Simulation summary

DFT-r2SCAN gives the (110) face of indium titanium oxide In2Ti2O7 (C2/m, monoclinic) (10.4 Å thick layer) a computed band gap of 3.41 eV.

DFT-HSE06 predicts that the (110) surface of Ca3AgIn2 (P4/mmm) (7.8 Å film) has a computed band gap of 0.00 eV.

HISS+SOC gives the OsCsNO3 (010) surface (Pnma, orthorhombic) (3.6 Å thick layer) a computed band gap of 5.19 eV.

HSE03 predicts that the (100) face of barium thorium silver selenide Ba2ThAg2Se5 (C2/m, monoclinic) (6.3 Å thick layer) has a computed band gap of 1.00 eV.

HISS gives the ordered In0.6Ga0.4P0.4As0.6 (010) surface (Cm, monoclinic) (8.2 Å thick layer) a computed band gap of 2.01 eV.

HSE03 predicts that the (010) surface of Ti3Ir (Immm) (6.6 Å film) has a computed band gap of 0.00 eV. Measurements on bulk Ti3Ir (A15, Pm-3n) find a band gap of 0 eV (a metal, no gap).

DFT-PBEsol gives a (001) thin film of calcium lanthanum silicide CaLaSi2 (film thickness ~13 Å, plane indexed on the ordered lattice, Sn replacing the outermost Si atoms) a computed band gap of 0.00 eV.

DFT-r2SCAN predicts that the (110) face of Mg5Pd4Ni intermetallic (P4/mmm, tetragonal) (8.5 Å thick layer) has a computed band gap of 0.00 eV.

DFT-HSE06 gives the palladium copper silver antimonide Pd6Cu3AgSb2 (Cm, monoclinic) a computed band gap of 0.00 eV.

DFT-r2SCAN gives the (101) surface of Sc5Ru4Pt (P4/mmm) (9.4 Å film) a computed band gap of 0.00 eV.

DFT-HSE06 predicts that the (10-10) face of Ni7Cu2 intermetallic (P-62m, hexagonal) (5.9 Å thick layer) has a computed band gap of 0.00 eV.

DFT-HSE06 gives Ru4CoAu4 intermetallic (I4/mmm, tetragonal) a computed band gap of 0.00 eV.

DFT-PBEsol predicts that the cesium lead antimonide CsPbSb (Cmc21, orthorhombic) has a computed band gap of 0.53 eV.

DFT-HSE06 gives BaAsF (Cmcm, orthorhombic) a computed band gap of 0.00 eV.

DFT-HSE06 gives the (110) face of Rh5Ni intermetallic (P4/mmm, tetragonal) (3.8 Å thick layer) a computed band gap of 0.00 eV.

HISS predicts that the (110) face of IrPdCuGa intermetallic (F-43m, cubic) (8.4 Å thick layer) has a computed band gap of 0.00 eV.

HSE12 predicts that the (10-10) face of LuIrSn intermetallic (P-62m, hexagonal) (6.4 Å thick layer) has a computed band gap of 0.00 eV.

HSE12s predicts that a (10-10) film of Fe2Ge (about 11 Å thick) has a computed band gap of 0.00 eV.

TASK predicts that the (010) surface of GaAl4P4As (Cm) (5.8 Å film) has a computed band gap of 1.05 eV.

HISS predicts that the ordered Cd0.4Zn0.6S0.2Se0.8 (100) surface (C2, monoclinic) (18.2 Å thick layer) has a computed band gap of 2.05 eV.

vdW-DF3-opt1 predicts that the thallium silver aluminum fluoride TlAgAlF5 (Imm2, orthorhombic) has a computed band gap of 3.46 eV.

DFT-PBEsol predicts that the (010) surface of La3As2S (Immm) (9.0 Å film) has a computed band gap of 0.00 eV.

DFT (LDA) gives a sheet of OsOF3 (Cmcm) (2 layers) a computed band gap of 0.00 eV.

HISS+SOC predicts that the (010) surface of Mg2CdHgSe4 (Cm) (4.3 Å film) has a computed band gap of 3.36 eV.